According to HSE06@PBE, AlGaYN$_3$ in P2$_1$ (+2.4% [010] uniaxial strain) has a computed band gap of 3.96 eV. At the DFT-r2SCAN level, Zn$_5$Mg$_3$O$_8$ in Amm2 shows a computed band gap of 2.16 eV. According to DFT-HSE06, CdMgTe$_2$ in R3m has a computed band gap of 1.96 eV. At the DFT-r2SCAN level, Ca2ZrHfO6 in Fm-3m shows a computed band gap of 4.06 eV. At the rVV10 level, PbRbI$_2$Br in P4/mmm (under an applied pressure of 2 GPa) shows a computed band gap of 1.14 eV. According to r²SCAN+rVV10, Ge$_3$Si$_5$ in P3m1 has a computed band gap of 0.54 eV. According to DFT-r2SCAN, Ag$_2$O$_3$ in Pn$\bar{3}$m has a computed band gap of 0.00 eV. Experiment gives unstrained LaAlO3 (perovskite) a band gap of 5.6 eV (d-state bandgap). At the GW (G0W0@PBE) level, cubic perovskite LaAlO$_3$ (+1% [110] uniaxial strain) shows a computed band gap of 4.62 eV.